DFT results

We ran Vashishta (force field) on orthorhombic tridymite (SiO2) in C2221 (-1.5% [010] uniaxial strain) and found that its E(ε) − E(0) is 0.535 meV per atom and its applied uniaxial stress (σ > 0 for tension) is -0.765 GPa.
When orthorhombic ordered Sn0.5Ge0.5S1.5Se0.5 in Ima2 (biaxially strained by +3% in the (001) plane, cell otherwise fixed) is calculated with PBE, the E(ε) − E(0) is 11.64 meV per atom and the average in-plane stress (tensile positive) is 2.440 GPa.
We ran GFN1-xTB (tight binding) on hexagonal WSSe in P-6m2 (biaxially strained by -2.4% in the (0001) plane, cell otherwise fixed) and found that its E(ε) − E(0) is 15.24 meV per atom and its average in-plane stress (tensile positive) is -5.982 GPa.
We ran SevenNet-l3i5 (machine-learned potential) on orthorhombic SrCu2O3 in Cmmm (ε_biax = -3% in the (001) plane) and found that its E(ε) − E(0) is 29.19 meV per atom and its average in-plane stress (tensile positive) is -12.01 GPa.
When Pd3Ag3Sn2 in Pmm2 (+2% biaxial strain in the (001) plane) is calculated with PBE (remark: doubtful), the E(ε) − E(0) is 4.789 meV per atom.
When orthorhombic Zn3S2Se in Imm2 (biaxially strained by -3% in the (010) plane, cell otherwise fixed) is calculated with Stillinger-Weber (force field), the E(ε) − E(0) is 23.44 meV per atom and the average in-plane stress (tensile positive) is -6.711 GPa.
We ran PET-OMat-S (machine-learned potential) on zinc-blende MnN in F-43m (-2% biaxial strain in the (110) plane) and found that its E(ε) − E(0) is 5.476 meV per atom and its average in-plane stress (tensile positive) is -4.660 GPa.
When monoclinic Y3Sc2In3N8 in Cm (ε_biax = +2% in the (010) plane) is calculated with PBEsol, the E(ε) − E(0) is 11.43 meV per atom and the average in-plane stress (tensile positive) is 7.110 GPa.
We ran r²SCAN on Sn4Ge9Si3 in P3m1 (+3% uniaxial strain along [0001]) and found that its E(ε) − E(0) is 9.343 meV per atom and its applied uniaxial stress (σ > 0 for tension) is 3.987 GPa.
When tetragonal Pb4SnSe5 in I4/mmm (ε_biax = -1% in the (001) plane) is calculated with PET-OMAD-S (machine-learned potential), the E(ε) − E(0) is 2.379 meV per atom and the average in-plane stress (tensile positive) is -1.402 GPa.
We ran PBEsol on orthorhombic ordered Li2MgSi0.5Sn0.5 in Cmm2 (-1% [001] uniaxial strain) and found that its E(ε) − E(0) is 0.283 meV per atom and its applied uniaxial stress (σ > 0 for tension) is -0.443 GPa.
When Co2NiSi6 in Immm (+1.5% uniaxial strain along [001]) is calculated with MACE-MPA-0 (machine-learned potential), the E(ε) − E(0) is 1.809 meV per atom and the applied uniaxial stress (σ > 0 for tension) is 2.946 GPa.